Simulation summary

DD-PBE0 on HSE06 geometries gives Cu on Hf's site in HfSiO4 in I41/amd (charge +1, spin 2, about C1 symmetry, nucleus: O with 1 Si at 1.64 Å, 1 Cu at 1.93 Å and 1 Hf at 2.16 Å, 1.93 Å from the atom with the most spin) (remark: a lower, rearranged state exists) an isotropic ¹⁷O hyperfine constant A_iso of -14.3 MHz, a ¹⁷O anisotropic hfi parameter (A∥ − a)/2 of -14.1 MHz, a CQ(¹⁷O) of 6.75 MHz and an integrated spin magnetization in the atom's Voronoi volume of 0.319 electrons.
ωB97X-D3(BJ) gives the prereaction complex for gas-phase formation of IrCl2F4 and HF from IrClF5 and HCl by protonolysis (multiplicity = 4) an entropy relative to the separated reactants at 298 K and 1 bar of -126.2 J/(mol K), an interatomic distance of the additional Cl···Cl contact between the reactants of 2.57 Å, a MBO of the additional inter-reactant Cl–Cl bond of 0.47, a Hirshfeld charge of the first reactant fragment of -0.10 e and a sum of atomic spin populations over the first reactant of 2.41.
r2SCAN with semicore states predicts that an O atom (bonded to 4 Zn at 1.96 to 2.07 Å) in amorphous Ga-Zn oxide (Ga:Zn = 1:5) (defect-free, quenched sample 4) (remark: such values missed their lab check; a learned potential made the glass) has a nuclear quadrupole coupling constant C_Q of ¹⁷O of 1.76 MHz.
r2SCAN+rVV10 predicts that a polar o-phase (Pca21) Hf0.5Zr0.5O2 (111) layer between two grounded Ir (111) contacts (6 cation planes thick, ordered alloy, fcc Ir strained to fit the film, abrupt single-domain model, polarization counted from cubic fluorite, with 1 O added for each outermost cation at its top interface, polarized away from the top interface, at the interface that the polarization points away from) (remark: not checked against measurements) has a surface density of contacts between the film's Zr and the electrode's Ir of 2.2 per nm², a closest Zr(film)···Ir(electrode) contact of 3.76 Å and a mean interfacial bond length between film Zr and electrode Ir of 3.76 Å.
ωB97M-V//ωB97X-D3(BJ) predicts that the reactant complex of the gas-phase protolysis In(CH3)Cl2 + HCl → InCl3 + CH4 (singlet) (remark: not checked against measurements) has a 298 K enthalpy referenced to the isolated reactants of -28.7 kJ/mol.
r2SCAN+rVV10//rev-vdW-DF2 gives N2O* decomposition to N2* and O* on the (111) face of iridium carrying 3.1 acetylacetonate groups per square nanometer (1.61 nm² cell, acac: acetylacetonate) (remark: not checked against measurements; an adsorbed state may be short-lived; the layer rearranges into a lower form than its reference; the layer has a lower arrangement that the search missed; the search may have missed a lower arrangement of the layer) a reaction energy for separately adsorbed reactants and products of -1.75 eV.
HSE06 gives platinum substituting for silicon with added hydrogen close to the interface between Si3N4 and Si(001) (3.9 Å from interface 1 on the Si side) (remark: one site in one model) a total spin moment in charge state -1 of 0.00 Bohr magnetons.
HSE06//r2SCAN+rVV10 predicts that 4H-SiC(000-1), with one H on each top C atom, after replacing 6.1 H per nm² by F (0.98 nm² cell) (remark: a rebuilt layer, which a real surface needn't reach; on the hexagonally stacked one of this polytype's two terraces; r2SCAN+rVV10 missed its lab check on level shifts) has a shift of the vacuum level from the unmodified surface, relative to the potential deep in the slab of 2.36 eV.
HSE06 gives an O vacancy holding one H in amorphous In-Ta oxide (In:Ta = 5:1) (mean over sites, Fermi level at the conduction band minimum, against ½O2 and ½H2) (remark: a learned potential made the glass; not checked against measurements; single trapped electrons weren't searched, and may be lower in hybrids) an E^f (q = +1) of 3.25 eV.
r²SCAN gives an additional rhodium atom in the amorphous La2Si2O7 matrix (charge state +3, averaged over the lowest-energy site in each cell) (remark: a learned potential made the glass) a Bader charge of Rh of 1.26 e and a total magnetization of 1 Bohr magnetons.
r²SCAN predicts that one impact of a neutral 25 eV Kr atom on amorphous SiO2 with 4.1 Si-CH3 per nm² (θ = 0°, aim point 0.1 Å from the topmost Si atom, impact parameters 1.28 Å to H at 1.7 Å above the top and 1.40 Å to C at 0.8 Å above the top, T = 0 K) (remark: not checked against measurements; one trajectory, not a mean; a learned potential made the glass; too near zero to tell its sign) has a net energy change of the relaxed slab plus any departed species at rest, relative to the pristine slab and the free projectile of 0.22 eV.
r²SCAN gives an extra Rh atom in amorphous LaAlO3 (mean over cells' lowest sites) (remark: not checked against measurements; a learned potential made the glass) a (3+/2+) level relative to the valence band maximum of 0.91 eV, a (2+/+) level relative to the valence band maximum of 1.52 eV and a (+/-) level relative to the valence band maximum of 2.66 eV.
r2SCAN ΔSCF on r2SCAN+rVV10 geometries gives a C atom (bonded to O and S, and to O of the surface) of intact adsorbed COS on pristine α-Al2O3(0001) (at a coverage of 0.73/nm²) (remark: not checked against measurements) an initial-state contribution to the C 1s XPS shift relative to C bonded to O and S in the isolated COS molecule of 0.98 eV.
HSE06-D3//r2SCAN+rVV10 gives SiH3(NiPr2) adsorbate on a clean bixbyite In2O3(111) slab (molecularly adsorbed at 0.56 per nm²) (remark: not checked against measurements; at best metastable, as a reacted form is lower in r2SCAN+rVV10) an energy of adsorption, negative when adsorption is favorable of -1.38 eV.
TASK predicts that an As vacancy near the interface of Al2O3 on Ga-terminated GaAs(001) (1.7 Å into the GaAs from interface 1, the upper cation-terminated (001) face of GaAs against Al2O3) (remark: one site in one model; one charge is only metastable; includes a wider rearrangement of the stack; the same calculation in HSE06 missed its lab check) has a +3/+2 trap level above the GaAs valence band edge of -0.12 eV, a +3/+1 trap level above the GaAs valence band edge of -0.28 eV and a +2/+1 trap level above the GaAs valence band edge of -0.44 eV.
r²SCAN gives a free-standing 1.04 nm thick (111) film of AuAl2 in Fm-3m (9 atomic layers, both faces Al-terminated and cut 0.87 Å above the next Au layer) a density of states at the Fermi level of 0.503 states/(eV atom).